Simulation summary

Formula	Space group	Theory	Lattice constant a [Å]	Theoretical density [g cm⁻³]	avg. NN distance r_NN [Å]	Average distance from Al to its 6 nearest neighbors [Å]
AlTe	Fm-3m	r2SCAN meta-GGA	5.839	5.158	2.919	2.919